Calculated properties

When an interstitial magnesium atom in Be2SnSiP4 in I-4, tetragonal is calculated with a hydrogen-like model (on r2SCAN's band mass) (remark: a hydrogen-like estimate), the defect donor level below the conduction band edge is 0.04 eV and the ionisation energy of the defect's deepest level with respect to the closer band edge is 0.16 eV. When lithium incorporated on the zinc sublattice in Zn2WO4 in C2/c, monoclinic is calculated with r2SCAN, against HSE06's band edges, the defect donor level below the conduction band edge is 0.98 eV, the ionisation energy of the defect's deepest level with respect to the closer band edge is 0.89 eV, the defect acceptor level above the valence band edge is 0.89 eV, the defect capture barrier E_b (classical) is 0.07 eV and the peak position of the acceptor luminescence band is 0.43 eV. When interstitial Cu in MgMo2O7 in P21/c is calculated with r2SCAN, against HSE06's band edges, the defect donor level below the conduction band edge is 0.83 eV and the ionisation energy of the defect's deepest level with respect to the closer band edge is 1.60 eV. When an interstitial chlorine atom in MgCd4Se5 in I-4, tetragonal is calculated with r2SCAN+rVV10, against HSE06's band edges, the defect donor level below the conduction band edge is 0.83 eV, the defect acceptor level above the valence band edge is 1.10 eV and the ionisation energy of the defect's deepest level with respect to the closer band edge is 0.83 eV.